DFT results

ωB97M(2)//PBE0-D3(BJ) gives the gas-phase reaction AuMe3(PMe3) + NH3 → AuMe2(NH2)(PMe3) + CH4 (remark: not checked against measurements) a ΔrH(298 K) of -7.3 kJ/mol.
PBEsol (partly with r²SCAN force constants) + T-matrix and Boltzmann transport gives a Ge-for-Ga substitution in α-gallia (R3̄c) ([defect] = 1×10²⁰ cm⁻³, q = +1, ignoring scattering from mobile carriers) (remark: the same calculation in r2SCAN missed its lab check on dopants that give free carriers) a mean phonon-defect scattering rate at 1.5 THz (mass perturbation only) of 0.00052 ns⁻¹, a mean phonon-defect scattering rate at 2 THz (mass perturbation only) of 0.0019 ns⁻¹, a mean phonon-defect scattering rate at 3 THz (mass perturbation only) of 0.016 ns⁻¹, a mean phonon-defect scattering rate at 4 THz (mass perturbation only) of 0.12 ns⁻¹, a mean phonon-defect scattering rate at 6 THz (mass perturbation only) of 0.17 ns⁻¹ and a mean phonon-defect scattering rate at 8 THz (mass perturbation only) of 0.21 ns⁻¹.
HSE06 on r²SCAN geometries gives an O atom (bonded to 1 Ga and 3 Zn; 3.43 Å from the defect) at an O vacancy holding two H (charge +2; as one H on metal and a hydroxyl; the missing O was bonded to 1 In, 1 Ga and 1 Zn; nearest metals Zn at 1.9 Å, In at 2.1 Å, Ga at 2.7 Å, Zn at 3.4 Å and Zn at 3.4 Å) in low-density amorphous InGaZnO₄ (5.53 g/cm³) (remark: such values missed their lab check; a learned potential made the glass) a ¹⁷O quadrupolar coupling constant C_Q of 2.16 MHz.
B3LYP-D4/C-PCM gives the third transition state in the aqueous cleavage of the Mo-O bond of MoO2(OH)-OMoO2OH (a cluster model of MoO3) by HO2⁻ (keeping its O-O bond) (3 further explicit waters, etchant at 1 mol/L, a path on which the metal first binds the new group; at this point: Mo-O breaks) (remark: the vibrations don't confirm a saddle) a Mo–O_LG distance (LG: leaving group) of 2.699 Å and an imag. freq. (abs. value) of 22 cm⁻¹.
HSE06 on r²SCAN geometries gives an O atom (bonded to 3 In and 1 Ga; 3.97 Å from the defect) at interstitial H (charge +1; as a hydroxyl; nearest metals Zn at 2.4 Å, Ga at 2.5 Å, In at 2.6 Å, In at 2.9 Å and Ga at 3.0 Å) in amorphous InGaZnO_x (In/Ga/Zn molar ratio 3/2/1) (remark: such values missed their lab check; a learned potential made the glass) a ¹⁷O quadrupolar coupling constant C_Q of -1.68 MHz.
r²SCAN+rVV10 gives the reaction Si-N + CH3OH → Si-OCH3 + H-N of one molecule with one Si-N bond in hydrogenated amorphous SiCN with 39 atomic percent hydrogen (simulated as Si₃₆N₂₂C₂₈H₅₄) (at one 1.79 Å bond picked for a low product, with the attacked Si bonded to 4 N, and the leaving N to 3 Si at angles of 112° and 127° to the bond, with the molecule beside it, before it reacts) (remark: the glass is a bond-switching model) a Si(attacked)–N(leaving) distance of 1.78 Å, a distance of the molecule's oxygen atom from the attacked silicon atom of 5.46 Å, a distance between the O of the molecule and the transferred H of 0.97 Å and a distance d(N–H) between the leaving and transferred atoms of 4.86 Å.
PBEsol on r²SCAN geometries predicts that Ta on Ti's site in amorphous Ti42C17N41 (mean over sites) (remark: not checked against measurements; a learned potential made the glass) has an E_sub with μ_Ta and μ_Ti set to the bulk elements of 0.76 eV.
ωB97M-V//PBE0-D3(BJ) gives the gas-phase reaction [Sc(OEt)3]2 → 2 Sc(OEt)3 (remark: not checked against measurements) a ΔH_diss at 298 K of 270.2 kJ/mol, a Gibbs energy change on reaction at 298 K and 1 bar of 192 kJ/mol, a Gibbs energy change on reaction at 500 K and 1 bar of 136 kJ/mol and a Gibbs energy change on reaction at 700 K and 1 bar of 81 kJ/mol.
ωB97M-V/C-PCM//B3LYP-D4 predicts that the aqueous cleavage of the Si-O bond of Si(OH)3-OSi(OH)3 (a cluster model of SiO2) by F⁻ (6 further explicit waters, etchant at 1 mol/L, associative path) (remark: this method missed its lab check) has a ΔGRC relative to isolated reactants (T = 25 °C) of -26.6 kJ/mol, a free energy of the Si–F bond-forming transition state TS1 relative to the isolated reactants at 25 °C of 11.5 kJ/mol, a Gibbs free energy change for forming the intermediate adduct from the separated reactants at 25 °C of 4.6 kJ/mol, a Gibbs free energy change ΔG on going from the separated reactants to the second TS (Si–O scission) at 25 °C of 34.7 kJ/mol and a G_rel of the product complex (25 °C, reference: infinitely separated reactants) of 0.5 kJ/mol.
PBEsol on rescaled r²SCAN geometries (VASP) gives the P vacancy at the intrinsic stacking fault on (111) in GaP (F-43m) (charge +1) (remark: not checked against measurements; a lower structure may be missing; uncertain by about 0.005 eV from the potential step across the fault) a dopant segregation energy at the site closest to the fault plane, taken from the side of the polar fault with the lower dopant energy, negative values meaning segregation is favored of -0.079 eV.
LAK + defect scattering theory predicts that an Al-on-Zr antisite in tetragonal zirconium trialuminide (I4/mmm) (Strukturbericht D0_23) (remark: not checked against measurements) has a Tr(Δρ0)/(3c) (c → 0) of 40.9 μΩ cm per at.%.
ωB97M-V//ωB97X-D3(BJ) predicts that gaseous Mo(CO)4(PMe3) (name: tetracarbonyl(trimethylphosphine)molybdenum) (remark: not checked against measurements; far from the other functionals) has an adiabatic ionization energy of 6.96 eV.
one-shot HSE06 on r²SCAN+rVV10 orbitals and geometries predicts that an unsupported w-GaN(0001) film (P6_3mc, 4 cation layers) (bare, faces named by its polarization as cut) (remark: not checked against measurements; the film left that phase as it relaxed, and what it became depends on the search; the k-mesh can miss a band edge) has an ionization energy at the positive polar face of 6.09 eV, an ionization potential (IP) of the negative polar face of 6.08 eV, an electron affinity (EA) on the face with positive polarisation charge of 2.47 eV, an electron affinity χ of the negatively poled surface of 2.45 eV and a theoretical band gap Eg (counting any surface states) of 3.63 eV.
r²SCAN predicts that the Σ81 (778)[1-10] symmetric tilt grain boundary in bcc W (remark: not checked against measurements) has a work of separation of 5.20 J/m^2.
scalar-relativistic PBE0 predicts that an isolated pair of neutral N and Kr atoms (lowest electronic state found, head-on collision, by centre-of-mass energy) (remark: not checked against measurements) has an internuclear separation at closest approach for E = 1000 eV of 0.404 Å and an internuclear separation at closest approach for E = 3000 eV of 0.2562 Å.
transition-state theory on PBE0-D3(BJ) predicts that the gas-phase reaction CoI2 + H2 → CoHI + HI (remark: not checked against measurements; the saddle lies below the separated products; spin-orbit coupling is treated only roughly; oxidative addition wasn't searched) has a log10 of the pseudo-first-order rate constant in s⁻¹ at 100 Pa of co-reactant and 200 °C of -9.2, a log10 of the pseudo-first-order rate constant in s⁻¹ at 100 Pa of co-reactant and 300 °C of -6.2 and a log10 of the pseudo-first-order rate constant in s⁻¹ at 100 Pa of co-reactant and 400 °C of -4.3.
r²SCAN-D4//ωB97X-D3(BJ) gives the gas-phase reaction e + ZrClI → ZrI + Cl⁺ + 2e (remark: not checked against measurements; a ground state's spin is unsure) a thermochemical threshold at 0 K of 18.28 eV.
ωB97M-V/SMD//B3LYP-D4 predicts that H₃O⁺-mediated Si–O bond hydrolysis in Si(OH)₂F–OSiH₃ (SiO₂ cluster model) in aqueous solution (1 further explicit water, etchant at 1 mol/L, associative path) (remark: this method missed its lab check; a structure keeps a stray imaginary mode; with so few waters the separated reactants lie too high, so the etchant seems too reactive) has a Gibbs free energy of TS2 (Si–O bond cleavage with H transfer) relative to the separated reactants at 25 °C of 81.3 kJ/mol.
transition-state theory on ωB97M-V//r²SCAN+rVV10 predicts that the reaction O-H* + MoO2Cl2 → O-MoOCl2(OH)* at a full inhibitor layer of trimethoxy(propyl)silane (bound by Si(nPr)(OMe)3 + H* → SiC5H13O2* + CH4O; 1.6 per nm²) on amorphous Ta₂O₅ with 4.7×10¹⁴ OH/cm² (surface cell area 1.27 nm², p = 10 Pa) (remark: not checked against measurements; one patch of a glass that a learned potential made; the slab has a lower form; with estimated vibrations) has a log10 of the first-order rate constant for reaction of the adsorbed species, in s⁻¹, at 400 °C of 2.0.
HSE06 (relaxed in HSE06) gives a doubly H-occupied O vacancy in amorphous indium gallium zinc oxide (In:Ga:Zn = 4:2:3) (remark: a learned potential made the glass; not checked against measurements) a standard deviation of the per-H reaction energy for H uptake by the vacancy from H₂ gas across sites, charge state 0 when empty, 0 when filled, EF at the conduction band minimum of 0.11 eV and a standard deviation of the per-H reaction energy for H uptake by the vacancy from H₂ gas across sites, charge state +2 when empty, 0 when filled, EF at the conduction band minimum of 0.17 eV.
r²SCAN + T-matrix predicts that an As interstitial in beta-silicon nitride (+2 charge state with 1 unpaired e⁻) (remark: not checked against measurements; the defect's scattering is probably a little low; a weak resonance can come from the cell's size; leaves out scattering by the defect's spin or reorientation; this method makes the pure crystal's conductivity far too high; rough, as an atom is too loosely held to be harmonic) has a phonon-scattering resonance frequency f_res of 1.6 THz.
DFT-LDA gives polar orthorhombic (Pca21) HfO2 with La on 6.25% of the cation sites, Al on 6.25% of the cation sites and compensating vacancies on 3.12% of the O sites (stress-free, one quasi-random Hf28La2Al2O62 cell, uniform polarization reversal with the polar and spacer layers swapping roles) (remark: the same calculation in r2SCAN+rVV10 missed its lab check; the polar phase is strongly distorted; includes an atom's hop to another site; real films switch at far lower fields) an intrinsic Ec from the steepest slope of the path (forward) of 7.4 MV/cm and a backward intrinsic coercive field (maximum-slope estimate from the switching path) of 6.7 MV/cm.
r²SCAN+rVV10 predicts that NEt3 adsorbed on hydroxylated monoclinic HfO2(-111), with 2.3 terminal OH and 2.3 bridging OH per nm² (molecularly adsorbed at 0.76 per nm²) (remark: not checked against measurements) has an adsorption energy (negative if bound) of -1.16 eV.
harmonic transition-state theory on RPBE//rev-vdW-DF2 gives MoO(NH₂)(OH)* dissociation to MoO(NH)(OH)* and H* on the Mo/N termination of β-Mo₂N(001) (remark: the program warned about an electronic state) a log10(k1/s⁻¹), forward step, T = 200 °C of 0.4, a log10(k1/s⁻¹), forward step, T = 300 °C of 2.7, a log10(k1/s⁻¹), forward step, T = 400 °C of 4.4 and a log10(k_rev/s⁻¹) at 300 °C, per site at unit coverages of 1.5.
DFT-LDA predicts that the Ruddlesden–Popper (RP) compound Sr₃Hf₂O₇ (single-domain C2/c phase at 0 K, (001) thin film with -2% in-plane biaxial strain, axes as in the undistorted RP cell, a ≤ b, strain held fixed) (remark: not checked against measurements) has a ⟨εs⟩ of 25.6, a static εr perpendicular to the film surface of 16.7, a static dielectric constant ε0 in the a direction of 30.0, a static dielectric tensor component εbb of 30.0 and a c-axis static dielectric constant of 16.6.
optB86b-vdW predicts that a 5-layer stack of MoS2 in AbA CaC BcB AbA BaB stacking (stacking listed bottom to top, anions in uppercase) (remark: not checked against measurements) has an a (constrained to the monolayer lattice constant aML) of 3.161 Å, an areal binding energy per interlayer interface of 25.26 meV Å⁻², a ΔV (top vacuum − bottom vacuum) of 177.9 mV and an out-of-plane 2D polarisation (positive upwards) of 1.575 pC/m.
detailed balance with unit sticking on rev-vdW-DF2 gives SiF₂ adsorbed on the NiSi (010) facet terminated by nickel and silicon (b axis shortest, c axis longest) (remark: this method missed its lab check on binding energies; some starts fell apart, so it may be short-lived) a lg(k_des/s⁻¹) at T = 200 °C of -5.1, a lg(k_des/s⁻¹) at T = 300 °C of -1.3 and a lg(k_des/s⁻¹) at T = 400 °C of 1.3.
ωB97M-V/C-PCM//B3LYP-D4 predicts that the aqueous cleavage of the Ge-H bond of Ge(SiH3)2F-H (a cluster model of SiGe) by HF (3 further explicit waters, etchant at 1 mol/L, associative path) (remark: this method missed its lab check; ωB97M-V's barriers for Ge and SiGe are far above those from measured etch rates) has a Δ‡G at 25 °C (greatest increase from the reactants or any preceding local minimum) of 129.7 kJ/mol and a log10 of the per-bond transition state theory rate in s⁻¹ at 25 °C in 1 M etchant of -9.9.
r²SCAN+rVV10//rev-vdW-DF2 gives atomic H adlayer on Mo(111) (lateral cell area: 1.2 nm²) an average formation energy per adsorbate at a coverage of 17.5 nm⁻², relative to gas-phase H₂ of -0.55 eV.
ωB97X-D3(BJ) predicts that the gas-phase reaction Si(CH3)3(NHSi(CH3)3) + Si(NH2)4 → Si(CH3)3(NHSi(NH2)3) + Si(CH3)3(NH2) (second reactant: a molecular model of an amino group; surface modeled: silicon nitride) has a ΔS_rxn at 298 K and 1 bar of 22.5 J/(mol K) and a zero-point energy correction to the reaction enthalpy of -1.1 kJ/mol.
B3LYP-D4/C-PCM gives the fourth intermediate in the aqueous oxidation of the Ge-Sn bond of GeF3-SnH3 (a cluster model of GeSn) by H2O2 (3 further explicit waters, etchant at 1 mol/L, multistep oxidation; at this point: with the bond broken and nothing in its place) a Ge–Sn_LG distance (LG: leaving group) of 5.887 Å.
HSE06 on r²SCAN geometries gives an O atom (bonded to 3 In and 1 Zn; 3.99 Å from the defect) at an O vacancy holding two H (charge +2; as one H on metal and a hydroxyl; the missing O was bonded to 3 In and 1 Zn; nearest metals In at 1.9 Å, In at 2.3 Å, Zn at 2.6 Å, In at 2.8 Å and In at 3.4 Å) in amorphous InGaZnO_x (In/Ga/Zn molar ratio 10/1/1) (remark: such values missed their lab check; a learned potential made the glass) a ¹⁷O quadrupolar coupling constant C_Q of -1.22 MHz.